Simulation summary

With r²SCAN+rVV10, averaged at 300 K, we obtain for HfPtSn (space group F-43m) a mean hole effective mass m_h* of 0.639 m0.